When C10H10Ru in Pnma is calculated with LAK, the directional harmonic mean hole mass ⟨1/m_h*⟩⁻¹ is 4.965 m0.
When Ba2AuO2I in #166 is calculated with r2SCAN, the mean atomic volume is 28.8 A^3/atom.
We ran r2SCAN on intermetallic Ag8Ga in #139 and found that its crystal density is 10.05 g cm⁻³, its avg. NN distance r_NN is 2.851 Å, its lattice parameter along the a axis is 8.613 Å, its cell parameter along the c axis is 4.156 Å and its mean distance d_avg of the 12 nearest atoms from the Ag site is 2.896 Å.
When In3Ga2As2Sb3 in #160 is calculated with r2SCAN, the mean atomic volume is 30.2 A^3/atom.
When HgScAlSe2Te2 in #5 is calculated with PET-MAD-S 1.6 (machine-learned potential), the mean atomic volume is 31.4 A^3/atom.
We ran LDA on CrPt3 in P63/mmc and found that its density of states within about 0.2 eV of the Fermi energy is 1.385 states/eV per atom, its spin polarization near E_F is 61.03 % and its maximum spin magnetic moment on a single atom is 2.411 μ_B. In the lab, CrPt3 (Pm-3m) shows an ordered moment of 2.22 μB (for Cr, 300 K, ordered alloy).
When intermetallic Ti3Co13 in #187 is calculated with r2SCAN (remark: doubtful), the lattice parameter along the a axis is 5.033 Å, the cell parameter along the c axis is 8.320 Å, the crystal density is 8.278 g cm⁻³, the avg. NN distance r_NN is 2.448 Å, the minimum first-shell distance around Ti is 2.450 Å and the longest Ti–X distance (X = first-shell neighbor) is 2.689 Å.
When intermetallic Pt5LiAg2 in #139 (-3% biaxial strain parallel to (001)) is calculated with PET-MAD-S 1.6 (machine-learned potential), the strain-induced change in total energy is 18.97 meV/atom and the avg. in-plane stress (+ = tension) is -7.260 GPa.
We ran rev-vdW-DF2 on lead bismuth sulfide (PbBi4S7) in #8 and found that its formation energy is -0.49 eV/atom.
When strontium tantalum nickel arsenide (SrTaNiAs2) in #119 is calculated with r2SCAN, the C33 is 103.8 GPa, the C44 is 17.98 GPa, the Voigt-Reuss-Hill Poisson ratio ν_VRH is 0.346, the polycrystalline P-wave velocity is 3.875 km/s, the transverse sound velocity v_t of the polycrystalline aggregate is 1.878 km/s and the elastic-constant Debye temperature T_D is 228.8 K.
When RaAs2O6 in #162 is calculated with PBEsol, the formation energy is -1.84 eV/atom.
We ran HSE06 on calcium aluminum tin oxide (Ca6AlSnO2) in #225 (+3% biaxial strain parallel to (001)) and found that its density of states within about 0.2 eV of the Fermi energy is 0.249 states/eV per atom.
We ran PBEsol on Zn2Pb3S3Se2 in R-3m and found that its calculated E_gap is 0.00 eV.
When TiPt2S4Te2 in C2/m is calculated with r²SCAN+D3(BJ), the crystal density is 6.810 g cm⁻³, the avg. NN distance r_NN is 2.463 Å, the lattice parameter along the a axis is 18.39 Å, the lattice parameter b is 3.560 Å, the cell parameter along the c axis is 6.147 Å and the lattice angle β of the conventional cell is 95.64 °.
We ran optB88-vdW on calcium zinc oxide (CaZnO2) in #59 and found that its formation energy is -2.53 eV/atom.
When intermetallic ZrZnPbAl in #47 is calculated with PET-OMat-S (machine-learned potential), the mean atomic volume is 20.0 A^3/atom.